First-principles data

[HSE06 ΔSCF on r²SCAN+rVV10 geometries] HfO2(001) (monoclinic, clean surface), N atom (bonded to H and 2 C, and to Hf of the surface) of intact adsorbed HNMe2, coverage 0.95 per nm² (remark: not checked against measurements; the surface is metastable, as it has a lower form): N 1s binding energy shift referenced to N bonded to H and 2 C in gaseous HNMe2 = 1.08 eV
[harmonic transition-state theory on RPBE//rev-vdW-DF2] SiHCl3(a) → SiCl3(a) + H(a) on Si-terminated t-MoSi2(112) predosed to a coverage of 19.4 Mo atoms/nm², 1.24 nm² cell (remark: an adsorbed state may be short-lived; it may split as it lands; the path may rise further; only an estimate, as no saddle converged; may be too fast, as any rise to the separated fragments isn't counted; further bonds break past the saddle): log10 k_fwd (s⁻¹) at 200 °C = 6.7, log10 k_fwd (s⁻¹) at 300 °C = 7.6, log10 k_fwd (s⁻¹) at 400 °C = 8.3
[ωB97M-V/C-PCM//B3LYP-D4 with no outer waters and a literature proton hydration energy] aqueous half-reaction [Ni(NH3)2(H2O)4]³⁺ + e⁻ → [Ni(NH3)2(H2O)4]²⁺ (remark: the same calculation in ωB97M-V/SMD missed its lab check): E⁰ vs. standard hydrogen electrode = 3.50 V
[rev-vdW-DF2] reaction Si2H6* → SiH3SiH2* + H* on Si-terminated MnP-type RhSi(011) (axes b < a < c) precovered with 4.4 PF3 per nm², 1.58 nm² cell (remark: not checked against measurements; an adsorbed state may be short-lived): reaction energy for separately adsorbed reactants and products = -0.36 eV
[r2SCAN] Si (silicon), substitutional gold paired with a sodium interstitial (Au_Si–Na_i), in its lowest form at each charge (remark: the spin is unsure): algebraically smallest eigenvalue of Pij, the elastic dipole tensor, in the 0 charge state (positive if the crystal expands) = 0.7 eV, middle principal value of the elastic dipole tensor Pij at q = 0 (positive = expands the crystal) = 13.9 eV, highest principal component of the elastic dipole tensor, P_max (charge state 0, positive for expansion of the host) = 14.9 eV
[DD-RSH-CAM] wurtzite AlN in P63mc, Be on Al's site (remark: this method missed its lab check): transition level ε(+/0) measured from the VBM = 0.30 eV, transition level ε(+/0) measured down from the CBM = 6.10 eV
[r2SCAN] GaN (gallium nitride), boron substituting for gallium paired with tin substituting for gallium (BGa–SnGa), charge +1, C1 symmetry, local vibrational mode: the highest of 7 (remark: may lie within the host's longitudinal optical band): harmonic vibrational frequency shift on substituting ¹⁰B for the defect's ¹¹B = 18.8 cm^-1
[r²SCAN with semicore states] amorphous indium-zinc oxide (1:1 In:Zn), O atom (bonded to 3 In and 1 Zn at 2.01 to 2.28 Å), defect-free, quenched sample 7 (remark: such values missed their lab check; a learned potential made the glass; the sign means little, as η is near 1): ¹⁷O quadrupole coupling C_Q (eQV_zz/h) = 2.19 MHz
[DD-r²SCAN] cubic Sc2O3 in Ia-3, Zr on Sc's site next to Zr on Sc's site, in its lowest form at each charge (remark: the supercell may bias an open shell's anisotropy; not checked against measurements): lower bound over defect orientations of the formation energy change per unit tensile biaxial strain in the (001) plane, charge -1, Fermi level at VBM = -117 meV/%, maximum dE_f/dε over defect orientations for biaxial tensile strain in the (001) plane, q = -1, EF at the VBM = -108 meV/%, dE_f/dε for uniaxial stress ∥ [110] (ε > 0 in tension, q = -1, EF = E_VBM, min. over orientations) = -70 meV/%, maximum strain derivative of the defect formation energy over orientations, uniaxial tension along [110], charge state -1, Fermi level at the VBM = -20 meV/%
[r²SCAN+rVV10 on rev-vdW-DF2 geometries] bare α-Al2O3(0001), ordered monolayer of the phosphonic acid C7H9O3P (R-PO(OH)2 → RPO3H* + H*, R = benzyl, H* on a surface anion) (remark: this kind of calculation missed its lab check; at one density or more, protons moved, so the layer isn't quite the equation's product; at one density or more, the molecules pull a cation off the surface, and may etch it; at one density or more, includes a rearrangement of the surface): grafting density giving the lowest per-molecule energy (of 2.56, 3.41 and 5.11) = 2.56 molecules/nm²
[HSE06 on r²SCAN geometries] amorphous indium-zinc oxide (1:5 In:Zn), Zn atom (neighbours O at 1.90, 1.99 and 2.10 Å; H at 1.61 Å; nearest metal Zn at 2.63 Å; 1.61 Å from the defect) at an O vacancy holding one H (charge +1; as H on metal; the missing O was bonded to 1 In and 3 Zn; nearest metals Zn at 2.1 Å, Zn at 2.2 Å, Zn at 2.4 Å, In at 2.4 Å and Zn at 3.1 Å) (remark: such values missed their lab check; a learned potential made the glass; the sign means little, as η is near 1): ⁶⁷Zn quadrupole coupling constant (C_Q) = -24.1 MHz, η (EFG) = 0.92
[ωB97M-V//r²SCAN+rVV10] H-covered InN(0001), reaction NH3(g) + H* → NH2* + H2(g) (exchange with a surface group; the molecule's H atom bonds to the surface group's H atom, and the rest of the molecule stays on the surface) at a surface In atom, H on three top atoms in four, 1.30 nm² cell (remark: not checked against measurements): E_ads of the unreacted molecule (negative = bound) = -1.70 eV, energy change on going from the separated reactants to the separated products = -0.46 eV, ΔE_rxn from the separated reactants to the adsorbed products, prior to desorption = -0.55 eV, desorption energy of the gaseous product = 0.09 eV
[r²SCAN+rVV10 with HSE06 band edges] α-arsenic triselenide, oxygen interstitial (O_i) (remark: a lower state may be missing; the guest may have taken a host atom's site): transition level ε(2+/0) measured from the VBM = 0.40 eV, transition level ε(2+/0) measured down from the CBM = 1.60 eV
[HSE06] an O vacancy in amorphous Sn-Zn oxide (Sn:Zn = 1:1), mean over 13 sites with 2 Sn + 1 Zn around the O site, Fermi level at the conduction band minimum, against ½O2 (remark: a learned potential made the glass; not checked against measurements; some of its traps are shallow in r2SCAN, and may ionise in a larger cell): formation energy of the defect in the 0 charge state = 3.06 eV
[rev-vdW-DF2] decomposition of surface-bound MoO2Cl2 to surface-bound MoOCl2 and O on Mo(110) with 7.1 coadsorbed CO per nm², 1.12 nm² cell: d(Mo–O) at the transition state for the bond being cleaved = 2.60 Å, imaginary frequency of the transition state (magnitude, rigid slab) = 58 cm^-1, Bader charge on the adsorbate in the transition state (net) = -1.73 e, zero-point energy contribution to the forward activation barrier = -0.01 eV
[r²SCAN+rVV10] hexagonal La2O3 with a bare (0001) surface, Cl atom (bonded to Hf) of intact adsorbed HfCl4, coverage 0.83 per nm²: length of the Cl–Hf bond = 2.37 Å, perpendicular height above the outermost heavy atom of the adsorbate-free substrate = 3.3 Å
[PBE0-D3(BJ)/SMD//B3LYP-D4] the aqueous cleavage of the Si-H bond of Si(OSiH3)2(SiH3)-H (a cluster model of silicon's native oxide) by water (helped by NH3), 3 further explicit waters, etchant at 1 mol/L, associative path (remark: this method missed its lab check; the change with temperature is unreliable): base-10 logarithm of the per-bond Eyring rate in s⁻¹ at 80 °C and an etchant concentration of 1 mol L⁻¹ = 3.1
[HISS] rutile titanium dioxide, tantalum substituting for titanium (TaTi), net spin 0 μB at charge +1 and 1 μB at charge 0 (remark: depends on the cell's size; such values missed their lab check): relaxation energy in charge state +1, from the equilibrium geometry of charge state 0 = 1.10 eV, S (q = +1, from the q = 0 geometry) = 15, ħΩ (charge +1, +1/0 configuration coordinate) = 66 meV, relaxation energy in charge state 0, from the equilibrium geometry of charge state +1 = 0.94 eV, S (q = 0, from the q = +1 geometry) = 14, ħΩ (charge 0, +1/0 configuration coordinate) = 62 meV
[r²SCAN with HSE06 band edges] cubic ordered Mg0.125Zn0.875Se in F-43m, manganese substituting for magnesium (MnMg), an ordered alloy, in the growth that favours it most, with chemical potentials relative to the elements of -1.87 eV for Mn and -2.8 eV for Mg (remark: a lower state may be missing; the defect may not keep this charge in a larger cell; not checked against measurements): formation energy at the VBM for charge state +3 = 0.99 eV
[rev-vdW-DF2] the reaction CH2CHCH* → CHCHCH* + H* on Ni/Si-terminated NiSi(010) (axes b < a < c): d(C–H) at the transition state for the bond being cleaved = 1.59 Å, imaginary frequency of the transition state (magnitude, rigid slab) = 1034 cm^-1, Bader charge on the adsorbate in the transition state (net) = -1.72 e, zero-point energy contribution to the forward activation barrier = -0.16 eV
[RPBE//rev-vdW-DF2] reaction Cu(hfac)(vtms)* → Cu(vtms)* + hfac* on Al-terminated θ-CuAl2(001) precovered with 5.5 C2H5 per nm², 1.83 nm² cell, hfac: hexafluoroacetylacetonate, vtms: vinyltrimethylsilane, SiC5H12 (remark: the surface itself rearranges; it may split as it lands; the layer rearranges into a higher form than its reference, and a lower one may exist; no saddle was found on the path; the reactant is unbound in this method, so this means little): proposed-path barrier height above the adsorbed initial state = 3.82 eV
[HSE06] substitutional N on an O site near the amorphous HfO2/amorphous InGaZn4O7 interface, 4.0 Å into the amorphous InGaZn4O7 from interface 2, at a site bonded to 1 Ga + 2 Zn, Fermi level at the VBM of amorphous InGaZn4O7, against N2 molecules and O2 molecules (remark: one site in one model; not converged with the cell's size; not checked against measurements): formation energy, charge state +2 = 0.50 eV, formation energy, charge state -1 = 6.65 eV
[harmonic transition-state theory on optB88-vdW//rev-vdW-DF2] reaction SiH2Cl2* → SiHCl2* + H* on Si-terminated PtSi(011) (axes b < a < c) precovered with 3.8 CH3 per nm², 1.58 nm² cell (remark: the same calculation in rev-vdW-DF2 missed its lab check on clean surfaces' barriers): log10 k_fwd (s⁻¹) at 200 °C = 9.4, log10 k_fwd (s⁻¹) at 300 °C = 9.9, log10 k_fwd (s⁻¹) at 400 °C = 10.2, lg(k_rev/s⁻¹) at 300 °C, site-normalised, unit coverages = -0.1, log₁₀ of the reaction probability per gas-surface collision at 300 °C, without blocking by the layer = -1.5
[r²SCAN on HSE06 geometries] zinc-blende silicon carbide, boron substituting for silicon paired with a silicon vacancy (BSi–VSi), 3C polytype, charge -1, spin 1, about Cs symmetry, nucleus: Si with 4 C at 1.84 to 1.90 Å, 1.84 Å from the atom with the most spin (remark: the ground state is unsure; may be spin-contaminated): Voronoi spin population of the atom = 0.005 electrons